Within LAK on r2SCAN geometries, an In atom (bonded to 5 O; 3.12 Å from the defect) at interstitial H (charge +1; as a hydroxyl; nearest metals Zn at 2.3 Å, In at 2.4 Å, Ga at 2.5 Å, Zn at 2.7 Å and In at 3.0 Å) in amorphous multicomponent oxide with In, Ga and Zn cations in a mole ratio of 4:2:3 (remark: such values missed their lab check, which had only other elements; a learned potential made the glass; includes a lasting rearrangement of the glass) is found to have a QCC C_Q for In-115 of 132 MHz.
An In atom (bonded to 5 O; 3.48 Å from the defect) at an O vacancy holding one H (charge +1; as H on metal; the missing O was bonded to 2 In and 2 Zn; nearest metals Zn at 2.0 Å, Zn at 2.0 Å, In at 2.1 Å, Zn at 3.2 Å and Ga at 3.3 Å) in a-InGaZnO₄ (cooling rate 270 K/ps) was studied in r2SCAN meta-GGA (remark: such values missed their lab check, which had only other elements; a learned potential made the glass; includes a lasting rearrangement of the glass), where its QCC C_Q for In-115 equals -193 MHz and its quadrupolar asymmetry equals 0.67.
Within r2SCAN with semicore states, an In atom (bonded to 6 O at 2.14 to 2.42 Å) in amorphous multicomponent oxide with In, Ga and Zn cations in a mole ratio of 3:1:2 (quenched sample no. 4, free of defects) (remark: such values missed their lab check, which had only other elements; a learned potential made the glass) is found to have a QCC C_Q for In-115 of 137 MHz.
An In atom (bonded to 5 O at 2.06 to 2.29 Å) in amorphous multicomponent oxide with In, Ga and Zn cations in a mole ratio of 1:1:4 (quenched sample no. 1, free of defects) was studied in HSE06 on r2SCAN geometries (remark: such values missed their lab check, which had only other elements; a learned potential made the glass), where its QCC C_Q for In-115 equals -221 MHz.
Within HSE06 on r2SCAN geometries, an In atom (neighbours O at 2.08, 2.15, 2.18, 2.22, 2.29 and 2.34 Å; nearest metal In at 3.23 Å; 3.3 Å from the defect) at an O vacancy (charge +2; the missing O was bonded to 3 In and 1 Zn; nearest metals Zn at 1.9 Å, In at 2.1 Å, In at 2.4 Å, In at 2.9 Å and In at 3.3 Å) in non-crystalline In-Zn oxide of metal composition In:Zn = 2:1 (remark: such values missed their lab check, which had only other elements; a learned potential made the glass; includes a lasting rearrangement of the glass) is found to have a QCC C_Q for In-115 of -223 MHz and a quadrupolar asymmetry of 0.68.
Within HSE06 on r2SCAN geometries, an In atom (bonded to 5 O; 3.84 Å from the defect) at an O vacancy (charge +2; the missing O was bonded to 3 Ga; nearest metals Ga at 1.7 Å, Ga at 1.9 Å, Zn at 3.1 Å, Zn at 3.3 Å and Ga at 3.4 Å) in amorphous multicomponent oxide with In, Ga and Zn cations in a mole ratio of 1:3:2 (remark: such values missed their lab check, which had only other elements; a learned potential made the glass; includes a lasting rearrangement of the glass) is found to have a QCC C_Q for In-115 of -260 MHz.
Within HSE06 on r2SCAN geometries, an In atom (bonded to 5 O at 2.04 to 2.28 Å) in amorphous In2O3 (defect-free, quenched sample 2) (remark: such values missed their lab check, which had only other elements; a learned potential made the glass) is found to have a QCC C_Q for In-115 of -212 MHz.
An In atom (bonded to 5 O; to 6 O without the defect; 2.82 Å from the defect) at an O vacancy (charge 0; the missing O was bonded to 2 In and 2 Zn; nearest metals Zn at 1.6 Å, Zn at 1.8 Å, In at 1.9 Å, In at 2.8 Å and Zn at 2.9 Å) in non-crystalline In-Zn oxide of metal composition In:Zn = 1:3 was studied in HSE06 on r2SCAN geometries (remark: such values missed their lab check, which had only other elements; a learned potential made the glass), where its QCC C_Q for In-115 equals -235 MHz.